First-principles data

According to r2SCAN, rock-salt SnAs [Fm-3m] has a density of 6.77 g/cm3, an energy relative to competing phases of 29 meV/atom, a cohesive energy per atom of 3.11 eV/atom and a density of states at the Fermi level of 0.31 per eV per atom.

According to r2SCAN, KSnBi [P6_3mc] has a density of 5.24 g/cm3 and a cohesive energy per atom of 2.48 eV/atom.

At the r2SCAN level, Zn2AsI [Pna2_1] shows a density of 5.05 g/cm3, an energy relative to competing phases of -2 meV/atom and a cohesive energy per atom of 2.18 eV/atom.

At the r2SCAN level, KAg2SbS4 [I-42m] shows a density of 4.12 g/cm3, an energy relative to competing phases of -1 meV/atom and a cohesive energy per atom of 3.11 eV/atom.